First-principles data

GGA-PBEsol predicts that trigonal Sn4CGe3 (space group P3m1) has a lowest optical phonon at the zone centre (negative if imaginary) of 22.21 cm⁻¹.
GGA-PBEsol gives tetragonal SnInAu (space group P4_2/mmc) a lowest optical phonon at the zone centre (negative if imaginary) of 49.46 cm⁻¹, a resistivity from phonons at 300 K (in the basal plane) of 12.52 μΩ cm, a resistivity from phonons at 300 K (along c) of 13.68 μΩ cm, an electron-phonon coupling constant λ of 0.460 and an electrons' mean free path at 300 K of 10.50 nm.
HSE06+D3(BJ) predicts that orthorhombic SiTe2 (silicon ditelluride) (space group Ibam) (P = 6 GPa) has a lowest optical phonon at the zone centre (negative if imaginary) of 48.11 cm⁻¹.
r²SCAN+D3(BJ) predicts that SnS2 (space group R-3m) (-0.8% biaxial strain in the (0001) plane) has a lowest optical phonon at the zone centre (negative if imaginary) of 22.71 cm⁻¹.
PET-OMat-S (machine-learned potential) predicts that Ca2Ag (space group I4/mcm) has a lowest optical phonon at the zone centre (negative if imaginary) of 14.24 cm⁻¹.
r²SCAN+D3(BJ)-ATM gives tetragonal BaZrO3 (barium zirconate) (space group I4/mcm) (+1.5% [110]/[001] shear strain) a lowest optical phonon at the zone centre (negative if imaginary) of 17.00 cm⁻¹, a mean electronic relative permittivity of 4.487 and a long-wavelength refractive index (mean over directions) of 2.118. Experimentally, unstrained BaZrO3 (Pm-3m) has an electronic permittivity of 4.
GGA-PBEsol predicts that trigonal In2Au2Sb (space group P-3m1) has a lowest optical phonon at the zone centre (negative if imaginary) of 50.71 cm⁻¹.
MACE-MPA-0 (machine-learned potential) predicts that hexagonal Zn5Au (space group P-62m) (-1.5% biaxial strain parallel to (0001)) has a lowest optical phonon at the zone centre (negative if imaginary) of 46.07 cm⁻¹.